Calculated properties

PBEsol gives PdPt3Se4S4 (P-1) a Pt–neighbour distance averaged over the 4 closest atoms of 2.354 Å.
PBEsol predicts that Pd5Pt3Se8 (P1) has a Pt–neighbour distance averaged over the 4 closest atoms of 2.442 Å.